1. ordered W₀.₂₅Mo₀.₇₅ (space group P2/m), uniaxial [001] strain of +0.75%: EAM (force field) energy relative to the unstrained cell 0.959 meV/atom, uniaxial stress, positive in tension 2.597 GPa
2. Zn₆STe₅ (space group P3m1), +3% biaxial strain parallel to (10-10): PET-OMat-S (machine-learned potential) energy relative to the unstrained cell 12.80 meV/atom, mean in-plane stress, positive in tension 2.379 GPa